Calculated properties

Task: estimate the rVV10 result for Hf<sub>4</sub>Si<sub>3</sub>GeS<sub>4</sub> [No. 121].
Answer: G<sub>Hill</sub> 86.02 GPa, aggregate Young's modulus Y (VRH) 210.4 GPa, elastic constant C<sub>11</sub> 262.5 GPa, elastic constant C<sub>12</sub> 41.13 GPa, elastic constant C<sub>13</sub> 79.00 GPa and elastic constant C<sub>33</sub> 216.3 GPa

Q: What does SevenNet-0 (machine-learned potential) give for Ag<sub>5</sub>Pb [No. 155]?
A: The G<sub>Hill</sub> is 13.62 GPa, the aggregate Young's modulus Y (VRH) is 38.37 GPa, the elastic constant C<sub>11</sub> is 85.67 GPa, the elastic constant C<sub>12</sub> is 60.95 GPa, the elastic constant C<sub>13</sub> is 60.83 GPa and the elastic constant C<sub>33</sub> is 95.74 GPa.